First-principles data

FeSi-type RuSi, point defect Br(Si) / DFT-HSE06 (remark: this charge state isn't settled) / d_min(Br–Ru), q = +3 2.38 Å / Br off-site displacement, q = +3 0.03 Å / d_min(Br–Ru), q = -1 2.34 Å / Br off-site displacement, q = -1 0.16 Å